Simulation summary

## amorphous InGaZnO$_4$ (a-InGaZnO$_4$), Zn atom (bonded to 4 O; 3.65 Å from the defect) at an O vacancy holding one H (charge +1; as H on metal; the missing O was bonded to 1 Ga and 2 Zn; nearest metals Zn at 1.9 Å, Zn at 2.1 Å, Ga at 2.1 Å, Zn at 2.8 Å and In at 3.3 Å)
HSE06 on r2SCAN geometries results
remark: such values missed their lab check; a learned potential made the glass; includes a lasting rearrangement of the glass
quadrupole coupling C_Q of ⁶⁷Zn: -25.3 MHz

## bare Mo(110), surface Mo atom (bonded to 10 Mo, and to Cl of the adsorbate; 0.1 Å above the adsorbate-free surface's top heavy atom; one of 8 alike) beside the adsorbed product of the step TiCl2* → TiCl* + Cl* (earlier: TiCl4 dissociates at its bond to Cl, then the fragment gives Cl to the face), coverage 0.89 per nm²
r2SCAN ΔSCF on r2SCAN+rVV10 geometries results
remark: its lab check passed, but had no case like this; the product may have lower forms
core-level Mo 3d5/2 binding energy (from the Fermi level, calibrated to one measured line): 227.77 eV
core-level Mo 3d5/2 binding-energy shift (relative to the substrate's own line): -0.12 eV
initial-state part of the Mo 3d5/2 shift (relative to the substrate's own line): -0.03 eV
final-state (screening) part of the Mo 3d5/2 shift (relative to the substrate's own line): -0.09 eV

## adsorbate-free Cu(111), Si atom (in C3H7Cl2Si; bonded to C and 2 Cl, and to 2 Cu of the surface) of reacted Si(nPr)Cl3 (split into C3H7Cl2Si (on Cu) and Cl (on Cu)), adsorbate coverage of 1.14 per nm²
r2SCAN ΔSCF on r2SCAN+rVV10 geometries results
remark: its lab check passed, but had no case like this; other products may be lower
core-level Si 2p3/2 binding energy (from the Fermi level, calibrated to one measured line): 100.88 eV

## formation of the CClI⁺/Br⁻ ion pair in electron collisions with free CClBrI molecules
PBE0-D3(BJ)//ωB97X-D3(BJ) results
remark: not checked against measurements
thermochemical threshold energy at 0 K: 7.73 eV